1. GaN, vacancy–B complex (VGa–BGa), charge -2, spin 1/2, about C1 symmetry, nucleus: Ga with 4 N at 1.93 to 2.00 Å, 2.0 Å from the atom with the most spin: DD-PBE0 on HSE06 geometries (remark: the isotropic part lacks core polarization) isotropic hf interaction constant a of ⁶⁹Ga -90.7 MHz, ⁶⁹Ga anisotropic hyperfine parameter b (A∥ = a + 2b) -2.79 MHz